Computed values

compound & case & functional & d(Mo–C) at the transition state for the bond being cleaved [angstrom] & imaginary frequency of the transition state (magnitude, rigid slab) [1/cm] & Q$_{ads}$^TS (Bader, net) [e] & ZPVE correction to the forward barrier height [eV] \\
\hline
the reaction MoH2Cp2* → MoH2(Cp)* + (Cp)* on Mo(321) precovered with 10.8 H per nm² & 1.67 nm² cell & rev-vdW-DF2 & 2.76 & 42 & -1.27 & 0.00 \\